Calculated properties

bare TiN (100) substrate, C atom (in C2H6N; bonded to 3 H and N; one of 2 alike) of the adsorbed product of the step SiH(NMe2)3 → SiH(NMe2)2* + NMe2*, adsorbate coverage of 0.86 per nm² by r²SCAN ΔSCF on r²SCAN+rVV10 geometries (remark: not checked against measurements; the program warned about the relaxation's electronic state; the product may have lower forms) -> initial-state part of the C 1s shift (relative to C bonded to 3 H and N in gaseous SiH(NMe2)3, after adding the adsorbate-free surface's work function) -0.33 eV
OH-terminated m-HfO₂(1̄11) (terminal OH: 2.3 nm⁻², bridging OH: 2.3 nm⁻²), C atom (in C10H10ClHf; bonded to H, 2 C and Hf; one of 10 alike) of the adsorbed product of the step O-H* + HfCp2Cl2 → O-Hf(C5H5)2Cl* + HCl, adsorbate coverage of 0.76 per nm² by r²SCAN ΔSCF on r²SCAN+rVV10 geometries (remark: not checked against measurements; the product may have lower forms) -> initial-state part of the C 1s shift (relative to C bonded to H, 2 C and Hf in gaseous HfCp2Cl2) 0.26 eV
bare hexagonal La₂O₃(0001) surface, C atom (in C6H18HfN3; bonded to 3 H and N; one of 6 alike) of the adsorbed product of the step Hf(NMe2)4 → Hf(NMe2)3* + NMe2*, adsorbate coverage of 0.83 per nm² by r²SCAN ΔSCF on r²SCAN+rVV10 geometries (remark: not checked against measurements; the product may have lower forms) -> initial-state part of the C 1s shift relative to C bonded to 3 H and N in gaseous Hf(NMe2)4, a mean over 8 such atoms -0.43 eV
adsorbate-free Pd (111) facet, C atom (in CH3In; bonded to 3 H and In) of reacted InMe3 (split into CH3In (on Pd) and 2 × CH3 (on Pd)), adsorbate coverage of 0.95 per nm² by r²SCAN ΔSCF on r²SCAN+rVV10 geometries (remark: not checked against measurements; other products may be lower) -> initial-state part of the C 1s shift (relative to C bonded to 3 H and In in gaseous InMe3, after adding the adsorbate-free surface's work function) 1.63 eV
Ge(100)-(2×1), with one OH and one H on each dimer, and every OH on the same side of the row, C atom (in C3H9Si; bonded to 3 H and Si; one of 3 alike) of the adsorbed product of the step O-H* + SiMe3(NMe2) → O-SiMe3* + HNMe2, coverage 0.78 per nm² by r²SCAN ΔSCF on r²SCAN+rVV10 geometries (remark: not checked against measurements; the product may have lower forms) -> initial-state contribution to the C 1s core-level shift relative to C bonded to 3 H and Si in gas-phase SiMe3(NMe2) 0.17 eV
Ir(111), with a quarter layer of O in fcc hollows (2×2), C atom (bonded to H, 2 C and Ru; one of 7 alike) of intact adsorbed Ru(EtCp)2, coverage 0.98 per nm² by r²SCAN ΔSCF on r²SCAN+rVV10 geometries (remark: not checked against measurements; partly dissociated, with a bond stretched by over 18%) -> initial-state part of the C 1s shift (relative to C bonded to H, 2 C and Ru in gaseous Ru(EtCp)2, a mean over 7 such atoms, after adding the adsorbate-free surface's work function) 2.25 eV
α-cristobalite SiO₂(101) surface with 2.4 OSi(CH3)3 and 2.4 OH groups per nm², C atom (in a molecule with no bond to the surface; bonded to H, O and C) of intact adsorbed butanal, adsorbate coverage of 0.61 per nm² by r²SCAN ΔSCF on r²SCAN+rVV10 geometries (remark: not checked against measurements; one of several forms of this termination; at best metastable, as a reacted form is lower) -> initial-state part of the C 1s shift (relative to C bonded to H, O and C in gaseous butanal) 0.31 eV
Mo(110)-(2×1)-O (θ = 1/2, 3-fold hollow sites), C atom (bonded to 3 H and Al; one of 2 alike) of intact adsorbed AlMe2(OiPr), adsorbate coverage of 0.89 per nm² by r²SCAN ΔSCF on r²SCAN+rVV10 geometries (remark: not checked against measurements; at best metastable, as a reacted form is lower) -> initial-state part of the C 1s shift (relative to C bonded to 3 H and Al in gaseous AlMe2(OiPr), after adding the adsorbate-free surface's work function) 0.34 eV